{"formula": "monoclinic Zr-Ta-Ru-Ga compound ZrTa₂Ru₄Ga", "sg": "C2/m, monoclinic", "xc": "DFT-PBEsol", "average volume per atom [Å³ per atom]": 15.3}
{"formula": "hexagonal Cu-In compound Cu₃In", "sg": "P6₃/mmc, hexagonal", "xc": "DFT-PBEsol", "average volume per atom [Å³ per atom]": 13.7}